Simulation summary

Crystal  Symmetry  Method  Voigt–Reuss–Hill shear modulus [GPa]  Aggregate Young's modulus Y (VRH) [GPa]
W2CrO9  Cmmm  SevenNet-0 (machine-learned potential)  70.76  177.2